Task: estimate the r²SCAN result for Ag solute at the (11-22)[1-100] symmetrical tilt grain boundary in hcp Ru (replacing Ru at the most compressed boundary site, coverage of one solute atom per 0.95 nm²) (remark: this method missed its lab check).
Answer: impurity segregation energy with respect to the substitutional position in bulk Ru (negative = attractive) -0.14 eV

Q: What does r²SCAN give for Sn at the coincidence interface of Ru(0001) with N-terminated TiN(111) (substituting on the most open Ru site, one solute atom per 1.01 nm², matched at 16:13 surface cells, rotated by 13.9°, TiN strained by 0.3% and 0.3%) (remark: not checked against measurements; an idealized interface, with no sites tried inside the TiN)?
A: The impurity segregation energy with respect to the substitutional position in bulk Ru (negative = attractive) is -0.29 eV.